an adsorbed H atom on the W(100) surface (hydrogen in the energetically favored site, area density 1.2 nm⁻²) was studied in rev-vdW-DF2, where its h_H above the clean-surface top atomic plane equals 1.42 Å, its H–W NN distance equals 1.92 Å and its Bader charge on H equals -0.43 e.